Calculated properties

crystal & symmetry & functional & G-modulus [GPa] & modulus of elasticity [GPa] \\
\hline
Fe$_{14}$CoSi & Cmmm, #65 & r2SCAN & 76 & 199 \\